ordered Hf$_{0.5}$Zr$_{0.5}$GeO$_{4}$ [Pm, no. 6], neutral H interstitial, 24-atom simulation cell
functional: r²SCAN
maximum host-atom displacement Δr$_{max}$: 0.227 angstrom

Sn$_{4}$PbS$_{5}$ [I4, no. 79], neutral Sn-on-S antisite (next to 1 Pb and 5 Sn), 30-atom simulation cell
functional: r²SCAN
remark: doubtful: the cells may differ in a second way, such as a distortion that only some of them made, so their differences needn't come from the stated change
maximum host-atom displacement Δr$_{max}$: 0.631 angstrom

RbTe [P$\bar{6}$2m, no. 189], neutral Rb self-interstitial, 36-atom simulation cell
functional: r²SCAN
maximum host-atom displacement Δr$_{max}$: 0.389 angstrom

Al$_{2}$GaN$_{2}$P [P1, no. 1], neutral Al monovacancy (site 2 of 4), 24-atom simulation cell
functional: r²SCAN
maximum host-atom displacement Δr$_{max}$: 0.608 angstrom